Computed values

According to r2SCAN, MnCo8Pt2Pd (space group Amm2) has a net magnetic moment μ of 1.70 μB per atom.

According to LDA, Cs3Cl2Br (space group P-6m2) has an average ε∞ of 2.615, a zero-frequency electronic refractive index (directional average) of 1.617, a Δn (ne − no) of 0.036 and a lowest optical phonon frequency at Γ (imaginary shown as negative) of 40.54 1/cm.

At the MS-PBEl level, MoSbO5 (space group C2/c) (at 4 GPa) shows a calculated E_gap of 0.00 eV.

At the PBEsol level, Rb5CuBiAs (space group R3m) shows a reciprocal of the direction-averaged inverse hole effective mass of 1.071 mₑ.

At the LDA level, ScAsO3 (space group R3m) shows an effective mass of electrons of 1.05 mₑ.

According to PBEsol, CdZnSnSe4 (space group I-4) has a mean atomic volume of 26.4 A^3/atom.

According to PBEsol, Au2AgSn (space group P4/mmm) has a C13 of 103.1 GPa, a C33 of 170.5 GPa, a C44 of 34.07 GPa and a VRH Poisson's ratio of 0.404.

At the PET-OMat-S (machine-learned potential) level, MnFe2Pt2Ni5 (space group P4mm) shows a C44 of 101.6 GPa, a VRH Poisson's ratio of 0.327, a speed of sound (longitudinal, polycrystalline) of 4.929 km/s, a vt (polycrystal) of 2.498 km/s and a Debye temperature (elastic) of 360.8 K.